DFT results

crystal & symmetry & case & method & remark & result & experiment \\
\hline
Ni3P2Cl2 & C2/m & (010) surface, 4.7 Å film & optB88-vdW & - & density of electronic states g(E) within roughly 0.2 eV on either side of the Fermi level 0.811 states/eV per atom & - \\
Ag$_3$Al & I4/mmm & (100) surface, 8.0 Å thick film & PBEsol & doubtful: the k-mesh, or the interpolation on it, may be too coarse & density of electronic states g(E) within roughly 0.2 eV on either side of the Fermi level 0.385 states/eV per atom & - \\
NiAs-type TiS & - & (10-10) surface, 8.3 Å thick film & PBEsol & - & density of electronic states g(E) within roughly 0.2 eV on either side of the Fermi level 1.091 states/eV per atom & - \\
ZrPtGe$_2$ & Pmn2$_1$ & (100) surface, 6.2 Å thick film & r2SCAN & - & density of electronic states g(E) within roughly 0.2 eV on either side of the Fermi level 0.429 states/eV per atom & - \\
TiMoGe2Si2 & C2 & (100) surface, 4.2 Å film & PBE & - & density of electronic states g(E) within roughly 0.2 eV on either side of the Fermi level 0.489 states/eV per atom & - \\
PbSiGe$_2$ & R3m & (11-20) surface, 6.3 Å thick film & PBEsol & - & density of electronic states g(E) within roughly 0.2 eV on either side of the Fermi level 0.547 states/eV per atom & - \\
LaAu & Pm-3m & (110) surface, 5.3 Å film & RPBE & - & density of electronic states g(E) within roughly 0.2 eV on either side of the Fermi level 1.175 states/eV per atom & - \\
ZnIn$_2$ & I4/mcm & - & PBE & - & density of electronic states g(E) within roughly 0.2 eV on either side of the Fermi level 0.399 states/eV per atom & - \\
Nb4CN & P21/m & (010) surface, 9.3 Å film & r2SCAN & - & density of electronic states g(E) within roughly 0.2 eV on either side of the Fermi level 0.686 states/eV per atom & - \\
Ta3Ge4Si2 & C2 & (001) surface, 13.4 Å film & r2SCAN & - & density of electronic states g(E) within roughly 0.2 eV on either side of the Fermi level 0.596 states/eV per atom & - \\
LaNi2Si & R-3m & - & r2SCAN & - & density of electronic states g(E) within roughly 0.2 eV on either side of the Fermi level 0.612 states/eV per atom; mean carrier speed at the Fermi energy 4.564 10⁵ m/s & - \\
TiVO$_4$ & Cmmm & - & PBE & - & density of electronic states g(E) within roughly 0.2 eV on either side of the Fermi level 0.483 states/eV per atom; spin polarization P close to the Fermi level 99.61 %; maximum local spin moment 0.765 μB & - \\
CrSn2 & P6422 & (0001) surface, 7.4 Å film & PBEsol & - & density of electronic states g(E) within roughly 0.2 eV on either side of the Fermi level 0.745 states/eV per atom; spin polarization P close to the Fermi level -2.72 %; maximum local spin moment 3.278 μB & - \\
TiVCo$_2$Si$_2$ & Pmn2$_1$ & (100) surface, 7.2 Å thick film & LDA & - & density of electronic states g(E) within roughly 0.2 eV on either side of the Fermi level 1.183 states/eV per atom & - \\
α-Ta$_2$C & P-3m1 & (10-10) surface, 8.0 Å thick film & r2SCAN & - & density of electronic states g(E) within roughly 0.2 eV on either side of the Fermi level 0.715 states/eV per atom & - \\
In3Te4 & R-3m & - & PBE+D3 & - & density of electronic states g(E) within roughly 0.2 eV on either side of the Fermi level 0.239 states/eV per atom & - \\
ordered Ta$_{0.5}$Nb$_{0.5}$Al$_3$ & C2/m & (010) surface, 3.9 Å thick film & optB88-vdW & - & density of electronic states g(E) within roughly 0.2 eV on either side of the Fermi level 0.917 states/eV per atom & - \\
Ta$_2$NbC$_3$ & I4/mmm & - & PBE & - & density of electronic states g(E) within roughly 0.2 eV on either side of the Fermi level 0.281 states/eV per atom & - \\
ZrSi$_2$ & Cmcm & (110) surface, 7.1 Å thick film & LDA & - & density of electronic states g(E) within roughly 0.2 eV on either side of the Fermi level 0.417 states/eV per atom & - \\
FeCoMn$_2$ & F-43m & - & PBEsol & - & density of electronic states g(E) within roughly 0.2 eV on either side of the Fermi level 1.068 states/eV per atom; mean carrier speed at the Fermi energy 1.659 10⁵ m/s; spin polarization P close to the Fermi level 65.37 %; maximum local spin moment 2.659 μB & - \\
hcp Co & - & - & PBEsol & - & density of electronic states g(E) within roughly 0.2 eV on either side of the Fermi level 0.855 states/eV per atom; spin polarization P close to the Fermi level -62.26 %; maximum local spin moment 1.580 μB & ordered moment 1.72 μB (for Co, 0 K, neutron diffraction) \\
ordered W$_{0.5}$Mo$_{0.5}$ & Cmmm & - & PBE & - & density of electronic states g(E) within roughly 0.2 eV on either side of the Fermi level 0.539 states/eV per atom; mean carrier speed at the Fermi energy 7.543 10⁵ m/s & - \\
ScSbSTe$_2$ & R3m & two-dimensional crystal, N = 2 layers & LDA & doubtful & density of electronic states g(E) within roughly 0.2 eV on either side of the Fermi level 0.246 states/eV per atom & - \\
AuCuAl$_2$ & P2$_1$/m & (100) surface, 12.4 Å thick film & LDA & doubtful: the k-mesh, or the interpolation on it, may be too coarse & density of electronic states g(E) within roughly 0.2 eV on either side of the Fermi level 0.256 states/eV per atom & - \\